Simulation summary

[r2SCAN with semicore states] amorphous InGaZnO4 of low density (5.53 g/cm³), Ga atom (bonded to 5 O at 1.86 to 2.23 Å), defect-free, quenched sample 2 (remark: such values missed their lab check; a learned potential made the glass; the sign means little, as η is near 1): ⁷¹Ga quadrupolar coupling constant C_Q = -15.9 MHz